Computed values

amorphous indium gallium oxide with an atomic In:Ga ratio of 1:2, O atom (bonded to 1 In and 3 Ga; to 1 In and 2 Ga without the defect; 2.75 Å from the defect) at an O vacancy holding one H (charge -1; as H on metal; the missing O was bonded to 3 In and 1 Ga; nearest metals Ga at 1.8 Å, In at 2.2 Å, In at 2.4 Å, In at 2.7 Å and Ga at 2.8 Å) by DFT (r2SCAN) (remark: such values missed their lab check; a learned potential made the glass; metals trap two of the electrons, and in HSE06 such forms are almost never as stable as charge +1; includes a lasting rearrangement of the glass) → C_Q (e²qQ/h) of ¹⁷O 2.57 MHz, η (EFG) 0.29
amorphous In-Ga oxide (In:Ga = 3:1), O atom (bonded to 4 In; 3.31 Å from the defect) at an O vacancy (charge 0; the missing O was bonded to 4 In; nearest metals In at 1.5 Å, In at 2.2 Å, In at 2.2 Å, In at 2.5 Å and In at 3.7 Å) by LAK on r2SCAN geometries (remark: such values missed their lab check; a learned potential made the glass) → C_Q (e²qQ/h) of ¹⁷O -3.00 MHz
amorphous In-Zn oxide (In:Zn = 1:2), O atom (bonded to 2 In and 2 Zn; 3.96 Å from the defect) at an O vacancy holding one H (charge +1; as H on metal; the missing O was bonded to 5 Zn; nearest metals Zn at 1.9 Å, Zn at 2.0 Å, Zn at 2.1 Å, Zn at 2.4 Å and Zn at 2.5 Å) by HSE06 on r2SCAN geometries (remark: such values missed their lab check; a learned potential made the glass) → C_Q (e²qQ/h) of ¹⁷O 3.27 MHz
amorphous phase of In-Ga-Zn-O with 2:1:2 cation stoichiometry, O atom (bonded to 1 In, 1 Ga and 1 Zn at 1.84 to 2.14 Å), pristine structure from quench run 7 by r2SCAN with semicore states (remark: such values missed their lab check; a learned potential made the glass) → C_Q (e²qQ/h) of ¹⁷O 4.26 MHz
amorphous In-Ga-Zn oxide (In:Ga:Zn = 2:3:1), O atom (bonded to 2 In and 1 Ga; 2.51 Å from the defect) at an O vacancy (charge +2; the missing O was bonded to 3 In and 1 Ga; nearest metals In at 2.4 Å, In at 2.4 Å, In at 2.5 Å, Ga at 2.6 Å and Ga at 2.6 Å) by DFT (r2SCAN) (remark: such values missed their lab check; a learned potential made the glass; includes a lasting rearrangement of the glass) → C_Q (e²qQ/h) of ¹⁷O 4.96 MHz, η (EFG) 0.37
amorphous In-Ga-Zn oxide (In:Ga:Zn = 1:3:2), O atom (bonded to 2 Ga and 1 Zn; 3.50 Å from the defect) at interstitial H (charge +1; as a hydroxyl; nearest metals Ga at 2.4 Å, Zn at 2.6 Å, In at 3.0 Å, Ga at 3.1 Å and Zn at 3.3 Å) by HSE06 on r2SCAN geometries (remark: such values missed their lab check; a learned potential made the glass) → C_Q (e²qQ/h) of ¹⁷O 5.46 MHz
amorphous indium gallium oxide with an atomic In:Ga ratio of 1:5, O atom (bonded to 1 In and 3 Ga; 2.85 Å from the defect) at interstitial H (charge -1; as H on metal; nearest metals Ga at 1.7 Å, In at 1.8 Å, Ga at 2.3 Å, In at 2.8 Å and Ga at 3.6 Å) by DFT (r2SCAN) (remark: such values missed their lab check; a learned potential made the glass; usually not the lowest form at this charge; the sign means little, as η is near 1) → C_Q (e²qQ/h) of ¹⁷O -3.57 MHz, η (EFG) 0.98
amorphous Ga<sub>2</sub>O<sub>3</sub>, O atom (bonded to 3 Ga; 2.36 Å from the defect) at an O vacancy (charge +2; the missing O was bonded to 3 Ga; nearest metals Ga at 2.1 Å, Ga at 2.2 Å, Ga at 3.0 Å, Ga at 3.1 Å and Ga at 3.3 Å) by LAK on r2SCAN geometries (remark: such values missed their lab check; a learned potential made the glass) → C_Q (e²qQ/h) of ¹⁷O 5.30 MHz